compound, case, theory, remark, ω_harm [cm^-1]
amorphous SiO2 surface model (OH coverage = 4.1 nm⁻²), "band of the O-H stretch of hydrogen-bonded OH bonded to Si (one mode per cell) at the reacting site after the step O-H* + (O)2Hf(C5H5)(NMe2)* → (O)3Hf(C5H5)* + HNMe2 (earlier: HfCp(NMe2)3 binds at O-H and loses NMe2 as HNMe2, then the grafted group loses NMe2 as HNMe2 to another O-H), simulation cell of 1.5 nm²", rev-vdW-DF2, "such values missed their lab check in r2SCAN+rVV10; one small patch, and a learned potential made the glass; the product may have lower forms", 3520